Compound	Symmetry	Method	Shear modulus [GPa]	Young's modulus [GPa]
cubic BeB₃N₄	P4̄3m, cubic	DFT (r2SCAN)	200	499
tetragonal FePd₂Au	P4/mmm, tetragonal	DFT (r2SCAN)	66	177